First-principles data

Task: estimate the PBEsol + Boltzmann transport with a constant relaxation time result for tetragonal Be$_{12}$Co in I4/mmm, no. 139 (cell and coordinates from the r²SCAN meta-GGA) (remark: the same calculation in r2SCAN missed its lab check on Hall coefficients for a constant mean free path).
Answer: ordinary weak-field Hall coefficient at 295 K (negative if electron-like) (field along a) 7.18 ×10⁻¹⁰ m³/C, ordinary weak-field Hall coefficient at 295 K (negative if electron-like) (field along c) -1.35 ×10⁻¹⁰ m³/C and ordinary weak-field Hall coefficient at 295 K (negative if electron-like) (averaged over directions) 4.33 ×10⁻¹⁰ m³/C

Q: What does r2SCAN-D4//ωB97X-D3(BJ) give for the post-reactive complex for TaBr$_{5}$ + AlH$_{3}$ → TaHBr$_{4}$ + AlH$_{2}$Br (ligand exchange, gas phase) (spin-zero state) (remark: not checked against measurements)?
A: The enthalpy at 298 K relative to the separated reactants is -157.4 kJ/mol.

Q: What does CCSD(T)//ωB97X-D3(BJ) give for the gas-phase dissociative electron attachment e⁻ + MoMe(CO)3 → Mo(CO)3 + CH3⁻ (remark: not checked against measurements)?
A: The thermochemical threshold energy at 0 K is 1.54 eV.

Q: What does LAK ΔSCF on r2SCAN geometries give for an O atom (of a hydroxyl; neighbours Zn at 2.05 Å (which has 4 O), In at 2.21 Å (6 O), Zn at 2.25 Å (5 O); H at 0.989 Å; 0.99 Å from the defect) at interstitial H (charge -1; as a hydroxyl; nearest metals Zn at 2.0 Å, Zn at 2.2 Å, Zn at 2.6 Å, In at 2.6 Å and Zn at 2.7 Å) in amorphous indium-zinc oxide (1:3 In:Zn) (remark: a learned potential made the glass; it may ionize in a larger cell; metals trap two of the electrons, and in HSE06 such forms are almost never as stable as charge +1; without the cell's charged background, about 0.2 eV higher per unit of positive charge)?
A: The core-level O 1s binding-energy shift (relative to its element's mean in the defect-free film) is 0.62 eV.

Q: What does a mean-field microkinetic model on optB88-vdW//rev-vdW-DF2 (worse than guessing on published processes) give for thermal atomic layer deposition of rhodium from [Rh(acac)(cod)] and CH$_{3}$CH$_{2}$OH on the Rh(111) surface (doses: 10 Pa for 2 s then 100 Pa for 10 s, with 5 s purges, acac: acetylacetonate, cod: 1,5-cyclooctadiene) (remark: this model missed its lab check; the model has no sink for the precursor's carbon, so any that stays limits growth; no growth of Rh, with solid C favoured; that may be false, as this functional puts deposition too far uphill; not yet steady)?
A: The net Rh growth per cycle (100 °C) is 0.00 atoms/nm².

Task: estimate the r2SCAN result for an O atom (bonded to 2 In and 1 Ga; 3.49 Å from the defect) at an O vacancy holding one H (charge -1; as H on metal; the missing O was bonded to 3 In and 1 Ga; nearest metals In at 1.6 Å, In at 1.8 Å, In at 2.2 Å, Zn at 3.5 Å and Ga at 3.6 Å) in amorphous InGaZnO$_{4}$ (a-InGaZnO$_{4}$) (remark: such values missed their lab check; a learned potential made the glass; metals trap two of the electrons, and in HSE06 such forms are almost never as stable as charge +1).
Answer: quadrupole coupling C_Q of ¹⁷O 5.13 MHz and field-gradient asymmetry η 0.45

Q: What does HSE06 give for a vacancy of O next to interstitial H in bixbyite In2O3 in Ia-3 (net spin 1 μB at charge +2 and 0 μB at charge +1, in a metastable form at charge +1) (remark: one charge is never the lowest (negative U); the pair isn't bound at some charges; such values missed their lab check)?
A: The relaxation energy (charge +2, from the geometry of charge +1) is 0.55 eV, the Huang Rhys factor (charge +2, from the geometry of charge +1) is 29, the effective phonon energy (charge +2, along the +2/+1 configuration coordinate) is 13 meV and the effective phonon energy (charge +1, along the +2/+1 configuration coordinate) is 13 meV.

Task: estimate the r2SCAN on r2SCAN+rVV10 geometries result for a C atom (in C2F3O2; bonded to 2 O and C) of reacted CF3COOH (split into C2F3O2 (on Al) and H (on O)) on Al$_{2}$O$_{3}$ (amorphous, 7.2 surface OH per nm²) (adsorption density 0.90 nm⁻²) (remark: one small patch, and a learned potential made the glass; the surface is metastable, as it has a lower form; other products may be lower; less sure, as electrons probably drifted into a level that the hole pulls down).
Answer: Bader charge of C (with the core hole, counting its charge) 0.61 e and adsorbate's gain of Bader electrons with the core hole (which overstates the charge transfer) 0.24